Calculated properties

PET-OMat-S (machine-learned potential) predicts that CoMnP (space group Pnma) (biaxially strained by -1.5% in the (100) plane, cell otherwise fixed) has a strain energy per atom of 7.493 meV per atom and a ⟨σ_∥⟩ (tension positive) of -7.270 GPa.

PET-MAD-S 1.6 (machine-learned potential) predicts that NbKO3 (space group Pm-3m) (+2.4% strain applied along the [111] axis) has a strain energy per atom of 4.923 meV per atom and a σ_uniaxial (tensile > 0) of 5.149 GPa.

PET-OMAD-S (machine-learned potential) predicts that ordered Ge0.25Si0.75 (space group P2/m) (-1% strain applied along the [100] axis) has a strain energy per atom of 1.090 meV per atom and a σ_uniaxial (tensile > 0) of -1.687 GPa.

DFT-PBEsol gives Nb2CaBaO6 (space group P4/mmm) ((001) plane strained biaxially by -3%) a strain energy per atom of 32.73 meV per atom and a ⟨σ_∥⟩ (tension positive) of -14.41 GPa.